{"formula": "Al4PAs3", "sg": "I-42m", "xc": "LDA", "min. optical phonon freq. at Γ (imag. as negative) [cm^-1]": 100.7}
{"formula": "Ru3Pt2Ni", "sg": "P4/mmm", "case": "+1.5% isotropic strain within the (100) plane", "xc": "PBEsol", "min. optical phonon freq. at Γ (imag. as negative) [cm^-1]": 83.84}
{"formula": "SnGeSi6", "sg": "Cm", "xc": "GFN1-xTB (tight binding)", "min. optical phonon freq. at Γ (imag. as negative) [cm^-1]": 51.95}
{"formula": "Co2Ir", "sg": "P-6m2", "xc": "r²SCAN", "remark": "not the ground state; doubtful", "min. optical phonon freq. at Γ (imag. as negative) [cm^-1]": 58.19}
{"formula": "GaAl2As2P", "sg": "Cm", "xc": "r²SCAN", "min. optical phonon freq. at Γ (imag. as negative) [cm^-1]": 93.88, "κ_l,avg (300 K) [W/(m·K)]": 35.50, "Tr(κ_L)/3 at 300 K with zero isotopic mass variance [W/(m·K)]": 36.04}
{"formula": "HfZrZnIn", "sg": "I4/mmm", "case": "at 15 GPa", "xc": "PBEsol", "min. optical phonon freq. at Γ (imag. as negative) [cm^-1]": 89.58}
{"formula": "LiHfIrSn", "sg": "F-43m", "xc": "LDA", "min. optical phonon freq. at Γ (imag. as negative) [cm^-1]": 154.7, "mean electronic dielectric constant ε_∞": 15.93, "zero-frequency electronic refractive index (directional average)": 3.992, "birefringence (n_e − n_o)": 0.000}
{"formula": "YC", "sg": "Cmcm", "case": "lattice fixed to that of YB", "xc": "MACE-MPA-0 (machine-learned potential)", "min. optical phonon freq. at Γ (imag. as negative) [cm^-1]": -477.6}
{"formula": "AuGaTe2", "sg": "I-42d", "xc": "MACE-MPA-0 (machine-learned potential)", "min. optical phonon freq. at Γ (imag. as negative) [cm^-1]": 25.86}
{"formula": "Ca2AlNbO6", "sg": "I4/m", "xc": "PBEsol", "min. optical phonon freq. at Γ (imag. as negative) [cm^-1]": -106.0, "mean electronic dielectric constant ε_∞": 4.656, "zero-frequency electronic refractive index (directional average)": 2.158, "birefringence (n_e − n_o)": 0.029}
{"formula": "HfTiZn2", "sg": "P4mm", "xc": "PET-MAD-S 1.6 (machine-learned potential)", "min. optical phonon freq. at Γ (imag. as negative) [cm^-1]": 110.3}
{"formula": "HfSnPt2Se8", "sg": "P2/m", "case": "uniaxial strain ∥ [100]: +2.4%", "xc": "r2SCAN+D3(BJ)", "min. optical phonon freq. at Γ (imag. as negative) [cm^-1]": -54.71}